First-principles data

## MnCoBi3 (Cmmm)
DFT-PBEsol results
cell volume per atom: 22.8 Å³ per atom